Calculated properties

O7Si2V2 (P-1), start: r²SCAN
functional: DFT (r2SCAN)
starting DFT (r2SCAN) gap for G0W0: 1.03 eV

silver titanate (Ag2TiO3) (C2/c)
functional: HSE06 with spin-orbit coupling where it matters, averaged at 300 K, over all directions
average effective mass of holes with the HSE06 hybrid functional: 3.29 m_e

CdO3Sb (R3)
functional: r2SCAN
rigidity modulus: 17 GPa
E: 48 GPa

Br3CuK2 (Pnma)
functional: HSE06
magnetic moment: 0.00 μB per atom

Cu2Nd2Tl (Cmmm), non-spin-polarized
functional: r2SCAN
atomic volume: 23.3 Å3/atom

Al3La4O10 (I4/mmm)
functional: r2SCAN
B_0: 195 GPa

CdInSbTe (Pmn21), wavelength: 470, thickness: 500, diameter: 20, bias: 1.2, gap: HSE06, bands: semilocal
functional: HSE06, with r2SCAN's spin-orbit correction
calculated photodiode band gap: 0.59 eV

bismuth tantalate (BiTaO4) (Pnna)
functional: HSE06 with spin-orbit coupling
E_inv (HSE06, negative for inverted bands): 4.25 eV
bandgap calculated using HSE06 with SOC: 4.16 eV
HSE06 topological band gap: 0.00 eV

B2NiW (Amm2)
functional: r2SCAN with the coupling to phonons
r2SCAN Sommerfeld coefficient: 6.78 mJ/(mol K²)

IrTe2 (P-3m1)
functional: G0W0 from r2SCAN
excited-electron lifetime at 2 eV from one-shot GW: 14.1 fs
electron IMFP at 2 eV (G0W0): 7.6 nm
electron IMFP at 5 eV (G0W0): 2.2 nm
hot-hole lifetime at 2 eV (G0W0): 3.6 fs
inelastic scattering length of holes at 2 eV in the G0W0 approximation: 1.1 nm

InSn2Te3 (P-3m1)
functional: PBEsol
calculated energy gap: 0.00 eV

ClFHTl (Ima2)
functional: HSE06
calculated E_g (direct): 3.78 eV

gamma-Ag2WO4 (Fd-3m)
functional: r2SCAN
rigidity modulus: 11 GPa
E: 31 GPa

Bi5Pd3Sr2(061) (Cmc21)
functional: r2SCAN+rVV10
surface energy σ: 0.70 J/m^2

BiLuO6Sr2 (P21/c)
functional: r2SCAN+rVV10
formation energy from the elements: -2.75 eV/atom

LiMgFeO3 (Imm2)
functional: r2SCAN+U
max. atomic moment: 3.98 μB
saturation magnetization: 0.00 T
energetic preference for ferromagnetism over the lowest-lying alternative ordering: -99 meV per magnetic atom